{"formula": "K3NdAc2Te6", "sg": "#12", "xc": "r2SCAN+rVV10", "effective electron mass in the b direction [m0]": 0.41, "electron m* at 27° relative to the a–b plane normal [m0]": 0.50, "conduction-band effective mass at 5° from [10−1] [m0]": 0.70}
{"formula": "Tl3Sm2BiSe6", "sg": "#12", "xc": "r2SCAN+rVV10", "conduction-band effective mass along the [10−1] axis [m0]": 0.13, "conduction-band effective mass at 5° from [101] [m0]": 0.42, "effective electron mass in the b direction [m0]": 0.45}
{"formula": "K2PtCl3F", "sg": "#38", "xc": "r2SCAN+rVV10", "effective electron mass in the b direction [m0]": 0.50, "electron effective mass along [001] [m0]": 0.89, "electron effective mass along a [m0]": 6.1}
{"formula": "Ca3Al2As4", "sg": "#15", "xc": "r2SCAN", "electron effective mass along a direction 4° from [001] [m0]": 0.56, "effective electron mass in the b direction [m0]": 1.3, "electron effective mass at 4° from the normal to the bc plane [m0]": 1.5}